Computed values

Compound & Case & Method & Remark & Result \\
\hline
the reaction CH3NH* → CH3N* + H* on Si-terminated MnP-type RhSi(011) (axes b < a < c) & - & rev-vdW-DF2 & not checked against measurements & Δ$_{r}$E for separately adsorbed species 1.12 eV \\
reaction SiHI2* → SiHI* + I* on Si-terminated ZrSi2(021) (axes c < a < b) & - & RPBE//rev-vdW-DF2 & not checked against measurements & Δ$_{r}$E for separately adsorbed species -0.81 eV \\
reaction Mo((CH3)3CN)2Cl2* → Mo((CH3)3CN)2Cl* + Cl* on Mo(110) & - & r²SCAN+rVV10//rev-vdW-DF2 & this method puts whole depositions too far uphill & Δ$_{r}$E for separately adsorbed species -0.18 eV \\
SiCl$_{2}$I(ads) → SiCl$_{2}$(ads) + I(ads) on Si-terminated TaSi$_{2}$(10$\bar{1}$2) & - & RPBE//rev-vdW-DF2 & not checked against measurements; the surface itself rearranges & Δ$_{r}$E for separately adsorbed species -0.24 eV \\
the reaction TiF4* → TiF3* + F* on Si-terminated C54-TiSi2(111) & - & RPBE//rev-vdW-DF2 & this method puts whole depositions too far uphill & Δ$_{r}$E for separately adsorbed species 0.09 eV \\
reaction Ti(N(CH3)2)2(CH3)Cl* + H* → Ti(N(CH3)2)2Cl* + CH4* on Al-terminated Al3Ti(110) & - & rev-vdW-DF2 & this method puts whole depositions too far uphill & Δ$_{r}$E for separately adsorbed species -0.57 eV \\
the reaction CH3NH* → CH2NH* + H* on Mo/N-terminated β-Mo2N(001) & - & rev-vdW-DF2 & not checked against measurements & Δ$_{r}$E for separately adsorbed species -0.42 eV \\
Si$_{3}$N$_{4}$ (amorphous, surface F: 4.3 nm⁻², surface NH: 4.3 nm⁻²) & etch step (*N)SiF3 + H2O(g) → *NH + SiF3(OH)(g) (H2O breaking the last Si-N back bond; once the site has reacted with 2 HF), initial coordination shell of the reacting Si: 3 F at 1.57, 1.57 and 1.58 Å plus 1 N at 1.68 Å, scissile bond 1.68 Å, supercell area 1.16 nm² & r²SCAN+rVV10 & not checked against measurements; its edge-sharing tetrahedra may be unusually reactive; one patch of a glass that a learned potential made; one site of one small amorphous model; the reference surface relaxed to a lower form; the surface is metastable, as it has a lower form & ΔE (separated reactants → separated products) 0.08 eV; ΔE$_{rxn}$ from isolated reactants to adsorbed products (before desorption) -0.52 eV; desorption energy of the gas-phase product 0.60 eV \\